Q: What does RPBE//rev-vdW-DF2 give for RuH2 adsorbed on Ru/Si-terminated CsCl-type RuSi(110) (remark: the same calculation in rev-vdW-DF2 missed its lab check)?
A: The formation energy (against Ru(s) and H2(g)) is 0.84 eV.

Task: estimate the ωB97X-D3(BJ) result for the saddle point for the gas-phase AlCl3 + Si2H6 → AlHCl2 + SiH3SiH2Cl ligand-exchange reaction (reaction path with 2S+1 = 1).
Answer: Si-Cl distance (forming bond) 2.40 Å and Si-Cl Mayer bond order (forming bond) 0.56

Q: What does HSE06 ΔSCF on r²SCAN geometries give for an O atom (of a hydroxyl; neighbours Ga at 1.84 Å (which has 4 O), In at 2.12 Å (5 O); H at 1.042 Å; 1.04 Å from the defect) at interstitial H (charge +1; as a hydroxyl; nearest metals Ga at 2.3 Å, In at 2.7 Å, In at 2.8 Å, Ga at 2.8 Å and In at 3.0 Å) in glassy InGaZnO4 (remark: a learned potential made the glass; without the cell's charged background, about 0.2 eV higher per unit of positive charge)?
A: The core-level O 1s binding-energy shift (relative to its element's mean in the defect-free film) is 1.35 eV.

Task: estimate the r2SCAN result for Si at the Σ11 (332)[1-10] symmetric tilt grain boundary in bcc Mo (most stable site, one solute atom per 0.93 nm²).
Answer: shortest Si-Mo distance from the solute 2.50 Å, Bader charge of the Si solute -0.65 e and Voronoi volume of the Si solute 15.0 Å³

Q: What does ωB97M-V//ωB97X-D3(BJ) give for the dissociation of IrOBr2⁻ into IrBr2⁻ and O in the gas phase (remark: not checked against measurements; includes a large, rough spin-orbit shift)?
A: The dissociation energy at 0 K is 3.81 eV.

Q: What does one-shot HSE06 on r²SCAN+rVV10 orbitals and geometries give for an unsupported 6-cation-layer ZrO2 (110) slab cleaved from the tetragonal P42/nmc phase (3.6 × 3.6 × 5.2 Å cell setting, 1×2 lateral supercell, adsorbate-free, no symmetry breaking allowed) (remark: not checked against measurements)?
A: The energy of the crystal that it was cut from relative to the bulk monoclinic (P21/c) phase is 96.6 meV per cation.

Q: What does PBE0-D3(BJ) give for gaseous AuMe3(vtms) (vtms: vinyltrimethylsilane)?
A: The dipole moment is 2.35 D, the HOMO energy is -6.45 eV, the theoretical HOMO-LUMO gap is 5.69 eV, the zero-point energy is 698.7 kJ/mol, the standard entropy at 298 K is 565 J/(mol K) and the harmonic wavenumber of the strongest infrared band is 870 cm-1.

Q: What does ωB97X-D3(BJ) give for gaseous InH(OMe) (name: hydrido(methoxo)indium)?
A: The zero-point energy is 1.248 eV, the lowest harmonic wavenumber is 38 cm-1 and the highest harmonic wavenumber is 3076 cm-1.

Task: estimate the HSE06 result for tetragonal (P42/nmc) HfO2 with Gd on 12.5% of the cation sites, Ge on 6.25% of the cation sites and compensating vacancies on 3.12% of the O sites (stress-free, one quasi-random Hf26Gd4Ge2O62 cell) (remark: not checked against measurements; the tetragonal cell is distorted, and is tetragonal only on average; 4f levels left out).
Answer: theoretical band gap (counting any defect levels) 5.9 eV

Q: What does HSE06 ΔSCF on r²SCAN+rVV10 geometries give for a C atom (bonded to O and Co; C-O 1.15 Å, C-Co 1.73 Å) of intact adsorbed CoCp(CO)2 on amorphous Al2O3 surface at a coverage of 7.2 F atoms per nm² (surface concentration Γ = 0.90 nm⁻²) (remark: its lab check passed, but had no case like this; one small patch, and a learned potential made the glass; the surface is metastable, as it has a lower form; a bond of the surface opens)?
A: The core-level C 1s binding energy (from the vacuum level of the adsorbate-free surface, calibrated to one measured line) is 293.91 eV.

Task: estimate the r²SCAN+rVV10//rev-vdW-DF2 result for the elementary step Ru(C2H5)F4* + * → RuF4* + C2H5* on Al-terminated RuAl(100) (remark: this method puts whole depositions too far uphill).
Answer: reaction energy (each species adsorbed separately) -0.14 eV

Task: estimate the PBEsol + Boltzmann transport with a constant mean free path result for rhombohedral Sr3Ag2 (space group R-3) (crystal structure from r2SCAN) (remark: the same calculation in r2SCAN missed its lab check).
Answer: ordinary weak-field Hall coefficient at 295 K (negative if electron-like) (field along a) 0.432 ×10⁻¹⁰ m³/C, ordinary weak-field Hall coefficient at 295 K (negative if electron-like) (field along c) -1.28 ×10⁻¹⁰ m³/C and ordinary weak-field Hall coefficient at 295 K (negative if electron-like) (averaged over directions) -0.139 ×10⁻¹⁰ m³/C

Task: estimate the RPBE on rescaled rev-vdW-DF2 geometries result for atomic fluorine occupying a subsurface interstice of aluminum/iridium-terminated IrAl(110) (F in its lowest-energy position at depths up to 2.15 Å, 2.0 atoms nm⁻²) (remark: the same calculation in rev-vdW-DF2 missed its lab check on pure metals; a whole plane shifted sideways, so it may depend on the slab's size; reference state: has an imaginary mode, so a lower structure may lie near).
Answer: energy relative to F on the surface 4.89 eV

Q: What does r²SCAN-D4/SMD//B3LYP-D4 with no outer waters give for the aqueous conversion of [Ce(NH3)(OH)(H2O)7]³⁺ (capped square antiprismatic, singlet) to [Ce(NH3)(OH)(H2O)5]³⁺ (capped trigonal prismatic, singlet) (any H2O consumed or released counted as liquid water) (remark: not checked against measurements)?
A: The standard Gibbs energy change at 25 °C is 5.7 kJ/mol.

Task: estimate the r²SCAN+rVV10 result for Ga- and F-doped o-ZrO2 (Pca2₁), Ga on 12.5% of cation sites and F on 6.25% of anion sites (0 GPa, one Zr28Ga4O60F4 quasirandom supercell, lowest of the unconstrained ferroelectric switching paths found, 32 formula units).
Answer: volume per cation site (at the transition state) 33.95 Å³ and theoretical band gap (at the transition state) 4.4 eV

Task: estimate the a mean-field microkinetic model on optB88-vdW//rev-vdW-DF2 (worse than guessing on published processes) result for thermal ALD of Rh on Rh(111) from Rh(cod)Cp, then chd (doses: 10 Pa for 2 s then 100 Pa for 10 s, with 5 s purges, chd: 1,3-cyclohexadiene, cod: 1,5-cyclooctadiene) (remark: this model missed its lab check; the model has no sink for the precursor's carbon, so any that stays limits growth; no growth of Rh, with solid C favoured; that may be false, as this functional puts deposition too far uphill).
Answer: net Rh growth per cycle (100 °C) 0.00 atoms/nm², net Rh growth per cycle (200 °C) 0.00 atoms/nm², net Rh growth per cycle (300 °C) 0.00 atoms/nm² and net Rh growth per cycle (400 °C) 0.00 atoms/nm²